Simulation summary

We ran DFT-HSE06 on Zr$_2$IrNi$_3$Si$_4$ in No. 115 and found that its mean density of states in a window of roughly ±0.4 eV centred on E$_F$ is 0.270 states/eV per atom.
When Ta3Sn in Pm-3n is calculated with r2SCAN-L, the mean density of states in a window of roughly ±0.4 eV centred on E$_F$ is 1.011 states/eV per atom.
We ran HISS on ZrIrGa$_2$ in No. 63 and found that its mean density of states in a window of roughly ±0.4 eV centred on E$_F$ is 0.337 states/eV per atom.
When the $\mathrm{V_{Ag}}$[0] defect (8-fold site) in FeAg$_3$F$_7$ in No. 65 (supercell of 33 atoms) is calculated with rMS-RPBEl (remark: not the ground state), the mean density of states in a window of roughly ±0.4 eV centred on E$_F$ is 0.277 states/eV per atom, the spin polarization around the Fermi energy is 73.51 %, the net μ$_{spin}$ per cell is 11 Bohr magnetons and the maximum local spin moment is 4.225 Bohr magnetons.
When 1T-PdS$_2$ is calculated with rVV10, the mean density of states in a window of roughly ±0.4 eV centred on E$_F$ is 0.358 states/eV per atom.
When Bi substituting for Se (site 5 of 7) in Hf2Ta2Se7Te in Pm (1 in 14) is calculated with rev-vdW-DF2, the mean density of states in a window of roughly ±0.4 eV centred on E$_F$ is 0.448 states/eV per atom.
When a neutral Te interstitial in ZrPtSe2Te2 in P-3m1 (24-atom cell) is calculated with DFT-HSE06, the mean density of states in a window of roughly ±0.4 eV centred on E$_F$ is 0.290 states/eV per atom.
We ran DFT-PBEsol on MoIr$_6$Rh in No. 187 and found that its mean density of states in a window of roughly ±0.4 eV centred on E$_F$ is 0.977 states/eV per atom.
We ran DFT (LDA) on the $\mathrm{N_{C}}$ defect in Mn$_2$ZnC in No. 194 (25% N doping) and found that its mean density of states in a window of roughly ±0.4 eV centred on E$_F$ is 0.568 states/eV per atom, its spin polarization around the Fermi energy is -10.75 %, its net μ$_{spin}$ per cell is 15.88 Bohr magnetons and its maximum local spin moment is 2.182 Bohr magnetons.
We ran DFT-r2SCAN on AuCu$_5$Zn$_2$ in No. 55 and found that its mean density of states in a window of roughly ±0.4 eV centred on E$_F$ is 0.278 states/eV per atom.
When Ta$_4$SbS$_7$ in No. 12 (dopants on nearby sites) is calculated with r2SCAN+D3(BJ), the mean density of states in a window of roughly ±0.4 eV centred on E$_F$ is 0.483 states/eV per atom and the pair interaction energy (negative = attractive) is -0.576 eV.
When Ni3PdAu2Zn2 in Fmmm is calculated with DFT-PBEsol, the mean density of states in a window of roughly ±0.4 eV centred on E$_F$ is 0.994 states/eV per atom, the spin polarization around the Fermi energy is -27.16 %, the Voigt–Reuss–Hill shear modulus is 60.85 GPa, the Young's modulus (Voigt–Reuss–Hill average) is 164.2 GPa, the frequency of the highest optical mode at Γ in the computed cell is 255.0 cm⁻¹ and the maximum local spin moment is 0.302 Bohr magnetons.
When the $\mathrm{Hf_{Ti}}$ defect in NiAs-type TiSe (1 in every 18 substituted) is calculated with GFN1-xTB (tight binding), the mean density of states in a window of roughly ±0.4 eV centred on E$_F$ is 3.700 states/eV per atom.
We ran DFT-PBEsol on the $\mathrm{S_{P}}$ defect (site 1 of 4) in CrSi$_4$P$_4$ in No. 1 (1 in every 16 substituted) and found that its mean density of states in a window of roughly ±0.4 eV centred on E$_F$ is 0.245 states/eV per atom, its net μ$_{spin}$ per cell is 7 Bohr magnetons and its maximum local spin moment is 1.809 Bohr magnetons.
When the $\mathrm{Pb_{Nb}}$ defect in HfNb$_2$Mo$_8$ in No. 12 (25% Pb doping) is calculated with TM, the mean density of states in a window of roughly ±0.4 eV centred on E$_F$ is 0.661 states/eV per atom.
We ran r2SCAN+SOC on the $\mathrm{Ge_{Ta}}$ defect in TaSi$_2$ in No. 151 (1 in every 9 substituted) (remark: doubtful: the average over energy may be far from the value at the Fermi level itself, and can even change the other way) and found that its mean density of states in a window of roughly ±0.4 eV centred on E$_F$ is 0.279 states/eV per atom.
When Zn substituting for Fe (site 2 of 3) in Fe5CoNi4 in P4/mmm (20% Zn) is calculated with DFT-HSE06 (remark: doubtful: the cell isn't fully relaxed), the mean density of states in a window of roughly ±0.4 eV centred on E$_F$ is 0.295 states/eV per atom, the spin polarization around the Fermi energy is -23.88 %, the net μ$_{spin}$ per cell is 18.23 Bohr magnetons and the maximum local spin moment is 3.449 Bohr magnetons.
We ran r2SCAN+SOC on the $\mathrm{Si_{V}}$ defect in B2 VRu (1 in every 16 substituted) and found that its mean density of states in a window of roughly ±0.4 eV centred on E$_F$ is 1.331 states/eV per atom.
We ran AM05 on In substituting for Mg in Mg2Ni3As in P63/mmc (1 in 12) and found that its mean density of states in a window of roughly ±0.4 eV centred on E$_F$ is 0.528 states/eV per atom.
When Zr$_2$Ti$_3$N$_5$ in No. 71 is calculated with DFT-r2SCAN, the mean density of states in a window of roughly ±0.4 eV centred on E$_F$ is 0.421 states/eV per atom.
We ran DFT-r2SCAN on Cd substituting for Ga in Y2GaSnGe in P21/m (1 in 6) and found that its mean density of states in a window of roughly ±0.4 eV centred on E$_F$ is 0.511 states/eV per atom.
We ran DFT (LDA) on the $\mathrm{Si_{In}}$ defect in Mg$_4$In$_3$ in No. 176 (8.33% Si doping) and found that its mean density of states in a window of roughly ±0.4 eV centred on E$_F$ is 0.415 states/eV per atom.
We ran DFT-r2SCAN on the $\mathrm{Ca_{Rh}}$[0] defect in Ca$_2$RhPdSn$_4$ in No. 38 (supercell of 32 atoms) and found that its mean density of states in a window of roughly ±0.4 eV centred on E$_F$ is 0.384 states/eV per atom.
When SrAu4In in F-43m is calculated with SCAN, the mean density of states in a window of roughly ±0.4 eV centred on E$_F$ is 0.465 states/eV per atom.